{"compound": "anatase (TiO2)", "system": "V_Ti defect, charge 0, spin 1, about C1 symmetry, nucleus: Ti with 6 O at 1.77 to 2.47 Å, 3.36 Å from the atom with the most spin", "method": "PBEsol on HSE06 geometries", "remark": "the state is in doubt", "isotropic ⁴⁷Ti hyperfine coupling a [MHz]": -0.12, "axial ⁴⁷Ti hyperfine coupling b (A∥ = a + 2b) [MHz]": -0.50, "quadrupole coupling eQVzz/h of ⁴⁷Ti [MHz]": 48.9, "net spin on the atom (in its Voronoi cell) [electrons]": 0.007}
{"compound": "ordered Hf0.5Zr0.5O2", "space_group": "Pc, monoclinic", "system": "Ti_Hf defect, polar orthorhombic phase, Hf and Zr in alternate (001) planes, charge -1, spin 1/2, about C1 symmetry, nucleus: Ti with 7 O at 2.03 to 2.42 Å, part of the defect and with the most spin", "method": "r2SCAN on HSE06 geometries", "remark": "transition-metal guests' couplings missed their lab check; much of the isotropic part may be the PAW potential's error; the orbital term is left out, and may be large; in a test radical the isotropic part was over 25% off the all-electron value", "isotropic ⁴⁷Ti hyperfine coupling a [MHz]": 23.7}
{"compound": "antiferrodistortive SrTiO3", "system": "nearest-neighbor V_O–V_Sr pair, charge +1, spin 1/2, on the O site with 4 Sr and 2 Ti at a mean 2.49 Å, about C1 symmetry, nucleus: Ti with 6 O at 1.80 to 2.30 Å, 2.3 Å from the atom with the most spin", "method": "PBEsol on HSE06 geometries", "remark": "this charge is never the stable one; some of the distortion may be the host's own", "isotropic ⁴⁷Ti hyperfine coupling a [MHz]": 0.80, "axial ⁴⁷Ti hyperfine coupling b (A∥ = a + 2b) [MHz]": -0.30, "quadrupole coupling eQVzz/h of ⁴⁷Ti [MHz]": 22.0, "net spin on the atom (in its Voronoi cell) [electrons]": -0.005}
{"compound": "4H-SiC", "system": "nearest-neighbor Ti_Si–V_Si pair, 4H polytype, charge -2, spin 1, on the hexagonal site of Si and the quasi-cubic site of Si, about Cs symmetry, nucleus: Ti with 4 C at 1.85 to 2.10 Å, part of the defect, 4.4 Å from the atom with the most spin", "method": "PBEsol on HSE06 geometries", "remark": "transition-metal guests' couplings missed their lab check", "isotropic ⁴⁷Ti hyperfine coupling a [MHz]": 0.07, "axial ⁴⁷Ti hyperfine coupling b (A∥ = a + 2b) [MHz]": 0.06}
{"compound": "monoclinic Ga2O3", "system": "nearest-neighbor Ti_Ga–V_Ga pair, charge 0, spin 1, on the Ga site with 4 O at a mean 1.84 Å and the Ga site with 4 O at a mean 1.84 Å, about C2h symmetry, nucleus: Ti with 6 O at 1.96 to 1.97 Å, part of the defect, 3.71 Å from the atom with the most spin", "method": "PBEsol on HSE06 geometries", "remark": "transition-metal guests' couplings missed their lab check", "isotropic ⁴⁷Ti hyperfine coupling a [MHz]": 0.16, "axial ⁴⁷Ti hyperfine coupling b (A∥ = a + 2b) [MHz]": -0.09}
{"compound": "β-Si3N4", "space_group": "P63/m, hexagonal", "system": "nearest-neighbor Ti_Si–H_i pair, charge -2, spin 1/2, about Cs symmetry, nucleus: Ti with 1 H at 1.78 Å and 4 N at 1.93 to 2.07 Å, part of the defect and with the most spin", "method": "DD-PBE0 on HSE06 geometries", "remark": "transition-metal guests' couplings missed their lab check; much of the isotropic part may be the PAW potential's error; the orbital term is left out, and may be large", "isotropic ⁴⁷Ti hyperfine coupling a [MHz]": 38.6}
{"compound": "diamond cubic Si", "space_group": "Fd-3m", "system": "Ti on Si's site, charge -1, spin 1/2, about D2d symmetry, nucleus: Ti with 4 Si at 2.50 Å, part of the defect and with the most spin", "method": "HSE06", "remark": "transition-metal guests' couplings missed their lab check; sensitive to the k-mesh; much of the isotropic part may be the PAW potential's error; the orbital term is left out, and may be large", "isotropic ⁴⁷Ti hyperfine coupling a [MHz]": 16.9}
{"compound": "bixbyite In2O3", "system": "nearest-neighbor Ti_In–O_i pair, charge 0, spin 1/2, on the In site with 6 O at a mean 2.19 Å, about C1 symmetry, nucleus: Ti with 7 O at 1.85 to 2.23 Å, part of the defect, 1.85 Å from the atom with the most spin", "method": "r2SCAN on HSE06 geometries", "remark": "transition-metal guests' couplings missed their lab check; this charge is never the stable one; much of the isotropic part may be the PAW potential's error; the orbital term is left out, and may be large; in a test radical the isotropic part was over 25% off the all-electron value", "isotropic ⁴⁷Ti hyperfine coupling a [MHz]": 6.43}
{"compound": "monoclinic ZrO2", "space_group": "P21/c", "system": "Ti on Zr's site, charge +1, spin 1/2, about C1 symmetry, nucleus: Ti with 7 O at 1.86 to 2.29 Å, part of the defect, 2.07 Å from the atom with the most spin", "method": "r2SCAN on HSE06 geometries", "remark": "transition-metal guests' couplings missed their lab check; a lower, rearranged state exists; much of the isotropic part may be the PAW potential's error; the orbital term is left out, and may be large; in a test radical the isotropic part was over 25% off the all-electron value", "isotropic ⁴⁷Ti hyperfine coupling a [MHz]": 5.21}
{"compound": "m-HfO2", "system": "nearest-neighbor Ti_Hf–V_O pair, charge -2, spin 1, on the O site with 4 Hf at a mean 2.20 Å, about C1 symmetry, nucleus: Ti with 6 O at 2.13 to 2.29 Å, part of the defect and with the most spin", "method": "r2SCAN on HSE06 geometries", "remark": "transition-metal guests' couplings missed their lab check; much of the isotropic part may be the PAW potential's error; the orbital term is left out, and may be large; in a test radical the isotropic part was over 25% off the all-electron value", "isotropic ⁴⁷Ti hyperfine coupling a [MHz]": 7.84}